According to DFT-r2SCAN, B on Ga's site in alpha-Ga2O3 (R-3c) (charge +4, B relaxed off the site) (remark: rough, as an atom is too loosely held to be harmonic) has an on-site force constant of B (softest direction) of 17.0 eV/Å², an on-site force constant of B (intermediate direction) of 32.1 eV/Å² and an on-site force constant of B (stiffest direction) of 42.3 eV/Å².